Calculated properties

When an O atom (bonded to 1 In, 1 Ga and 2 Zn at 1.77 to 2.38 Å) in amorphous InGaZnO4 (defect-free, quenched sample 8) is calculated with DFT-r2SCAN (remark: such values missed their lab check; a learned potential made the glass), the ¹⁷O quadrupole coupling constant (C_Q) is -3.30 MHz and the EFG tensor asymmetry is 0.75.